crystal & case & method & distance from the As atom to its nearest neighbour, S (charge +3) [Å] & displacement of the As atom from the lattice site (charge +3) [Å] & distance from the As atom to its nearest neighbour, S (charge +2) [Å] & displacement of the As atom from the lattice site (charge +2) [Å] & distance from the As atom to its nearest neighbour, S (charge +1) [Å] & displacement of the As atom from the lattice site (charge +1) [Å] \\
\hline
wurtzite CdS & As$_{\mathrm{Cd}}$ & hybrid DFT (HSE06) & 2.20 & 0.01 & 2.34 & 0.01 & 2.44 & 0.02 \\